First-principles data

V_O–H complex near the m-HfO2(001)/a-SiO2 interface, z = 0.8 Å into m-HfO2, with z = 0 at interface 2 by HSE06 (remark: one site in one model; this method missed its lab check) -> isotropic part of the 177Hf hyperfine tensor at the atom with the largest spin, charge state 0 167.3 MHz